DFT results

Calculations on Ga2AlB2P5 in R3m with HSE06 yield a computed minimum vertical band gap of 1.543 eV.